BLYP run on Al4As4HgSe (R3m) finished: hole effective mass (harmonic mean over directions) = 0.298 m0
r2SCAN+rVV10 run on H4O2SSeSn2 (Pc) finished: hole effective mass (harmonic mean over directions) = 1.308 m0
mTASK run on W2Mo2Se3Te5 (Cm), at 2 GPa finished: hole effective mass (harmonic mean over directions) = 1.009 m0
HSE06+D3(BJ) run on C10H6Tl2F4N4 (C2/m), at 4 GPa (remark: doubtful) finished: hole effective mass (harmonic mean over directions) = 2.022 m0
TASK run on C4H12Cl2CoN20 (P4nc), at 16 GPa (remark: doubtful) finished: hole effective mass (harmonic mean over directions) = 1.049 m0
M06-SX run on C14H22CuN4 (P-1) (remark: doubtful) finished: hole effective mass (harmonic mean over directions) = 7.585 m0
GGA-PBEsol run on BiGeLaN2O2 (P3m1) finished: hole effective mass (harmonic mean over directions) = 0.989 m0
r²SCAN run on CaN4SrTi2 (P4mm) finished: hole effective mass (harmonic mean over directions) = 0.447 m0
vdW-DF run on CSe2 (P42/mnm) (remark: doubtful) finished: hole effective mass (harmonic mean over directions) = 2.470 m0
r2SCAN+D3(BJ) run on Al2GaP3 (Cc), +2% uniaxial strain along [100] finished: hole effective mass (harmonic mean over directions) = 0.328 m0, elastic strain energy = 3.512 meV per atom, uniaxial stress (tension positive) = 2.832 GPa
r²SCAN run on RaAg2SiS4 (I222), +1.2% shear strain between [010] and [001] finished: hole effective mass (harmonic mean over directions) = 0.477 m0, elastic strain energy = 0.112 meV per atom, tangential stress = 0.145 GPa
GGA-PBEsol run on AsFeO6Pb2 (Fm-3m) (remark: not the ground state; doubtful) finished: hole effective mass (harmonic mean over directions) = 0.665 m0
r2SCAN-L run on CaCdHP (P63mc), +2% biaxial strain in the (0001) plane finished: hole effective mass (harmonic mean over directions) = 0.912 m0, elastic strain energy = 4.991 meV per atom, direction-averaged in-plane stress σ_ip (positive for tension) = 2.126 GPa
mBJ run on KLaO6Ti2 (Amm2) (remark: doubtful) finished: hole effective mass (harmonic mean over directions) = 1.635 m0
r²SCAN run on C4H4N8O2 (P21/c), -1.2% uniaxial strain along [001] finished: hole effective mass (harmonic mean over directions) = 3.245 m0
r²SCAN run on AuS3SnY (Cmcm), +1.5% biaxial strain in the (001) plane finished: hole effective mass (harmonic mean over directions) = 0.383 m0, elastic strain energy = 2.690 meV per atom, direction-averaged in-plane stress σ_ip (positive for tension) = 1.204 GPa
LAK run on AlLu2NbO7 (Cm) finished: hole effective mass (harmonic mean over directions) = 3.461 m0
GFN1-xTB (tight binding) run on MoW3S8 (Imm2), -1.5% uniaxial strain along [100] finished: hole effective mass (harmonic mean over directions) = 1.011 m0
GGA-PBEsol run on O2Pb2Se2Zr (I4/mmm) finished: hole effective mass (harmonic mean over directions) = 0.260 m0, G_H = 47.50 GPa, Young's modulus (Voigt–Reuss–Hill average) = 121.2 GPa, C11 = 211.0 GPa, C12 = 90.96 GPa
r²SCAN run on Ca3TeO6 (R-3) finished: hole effective mass (harmonic mean over directions) = 2.323 m0, G_H = 62.85 GPa, Young's modulus (Voigt–Reuss–Hill average) = 159.8 GPa, C11 = 225.2 GPa, C12 = 90.05 GPa
WC run on N2NbTa (Imm2) finished: hole effective mass (harmonic mean over directions) = 0.163 m0
r²SCAN run on AuF6GaNa2 (C2/m), -0.5% biaxial strain in the (100) plane (remark: doubtful) finished: hole effective mass (harmonic mean over directions) = 4.906 m0
r2SCAN+D3(BJ) run on ICl3 (P-1), at 1 GPa finished: hole effective mass (harmonic mean over directions) = 1.988 m0
GGA-PBEsol run on AlLa3O9Y2 (P3m1) (remark: doubtful) finished: hole effective mass (harmonic mean over directions) = 3.904 m0
r²SCAN run on Be3Zn4S5Se2 (R3m), +6.75% shear strain between [1-100] and [0001] finished: hole effective mass (harmonic mean over directions) = 0.556 m0, elastic strain energy = 9.385 meV per atom, tangential stress = 2.435 GPa
r²SCAN run on Al2In4SbPAs4 (Cm) finished: hole effective mass (harmonic mean over directions) = 0.149 m0
PBEsol+D3(BJ) run on CdO8S2Sr (R-3) (remark: doubtful) finished: hole effective mass (harmonic mean over directions) = 3.040 m0
r2SCAN+D3(BJ) run on GaS (R-3m), at 1 GPa finished: hole effective mass (harmonic mean over directions) = 0.419 m0
rVV10 run on C12H10Cl2HgN2O4 (P-1), at 0.5 GPa (remark: doubtful) finished: hole effective mass (harmonic mean over directions) = 2.050 m0
rSCAN run on As4IrRh3Zr4 (P-43m) finished: hole effective mass (harmonic mean over directions) = 0.323 m0
r2SCAN+D3(BJ) run on AuCl4Ga (P-1) (remark: doubtful) finished: hole effective mass (harmonic mean over directions) = 4.033 m0
r²SCAN run on HgMgS3SeZn2 (Cm) finished: hole effective mass (harmonic mean over directions) = 0.392 m0